First-principles data

GaSn2Sb [R3m], start: HSE06; G0W0@HSE06 with spin-orbit coupling; G0W0 class margin 0.01 eV; E_inv (G0W0, negative for inverted bands) -0.01 eV; persistent inversion energy in the single-shot GW approximation -0.01 eV
Sr4CoFeN4 [P4/mmm]; DFT-r2SCAN; mean atomic volume 18 Å³/atom
ZnGe2(NH3)2(CH3)2SeS3 [P1]; DFT-HSE06; mean atomic volume 20 Å³/atom
Cs2KAgO(NO3)F [P3], NM calculation; DFT-r2SCAN; ΔHf -1.3 eV per atom
BaRh2Si2 [I4/mmm]; DFT-r2SCAN; calculated band gap Eg 0.0 eV
CuPI5 [P21]; HSE06+D3; ΔHf 0.0 eV per atom
Sc3Ni20P6 [Fm-3m]; r2SCAN with the coupling to phonons; electronic heat capacity coefficient γel (r2SCAN functional) 40.80 mJ/(mol K²)
Li3MgTi6V2N12 [P-1]; DFT-r2SCAN; B0 216 GPa
PbZr3O2 [Pc]; PET-OMat, harmonic, on a structure that the potential relaxed and DFT didn't; wavenumber of the lowest-lying q = 0 optical phonon computed with an ML potential (negative for an unstable mode) 11 1/cm; highest Γ-point phonon frequency without LO-TO splitting (machine-learning potential) 791 1/cm; lowest phonon frequency at cell-doubling wavevectors from a machine-learning potential (negative if imaginary) -2 1/cm; highest phonon frequency from a machine-learned interatomic potential 791 1/cm
In2CrO3 [P21/c]; r2SCAN+U; mean atomic volume 15 Å³/atom
KAg(NO3)F [P212121]; DFT-HSE06; calculated minimum direct band gap 4.28 eV
HfRu5Cu2 [P1]; DFT-r2SCAN; calculated band gap Eg 0.0 eV
CsAl(PO4)F [P213]; HSEsol; ΔHf -2.9 eV per atom
Sm2ZrCo2Si3 [Cmcm]; DFT-PBEsol (remark: 4f moments left out); total magnetic moment per atom 0.1 μB/atom
ZrTi2N3 [Immm]; DFT-r2SCAN; ΔHf -1.9 eV per atom
SrGa5Sb3 [P-43m]; r2SCAN+rVV10; ρ_calc 5.21 g/cm3; formation energy with respect to competing phases 181 meV per atom; cohesion energy 3.04 eV per atom; electronic density of states at the Fermi level N(EF) 0.00 per eV per atom